We ran DFT (PBEsol) on Pd₃InSn (C2/m, #12) and found that its Debye temperature from elastic constants is 225.5 K.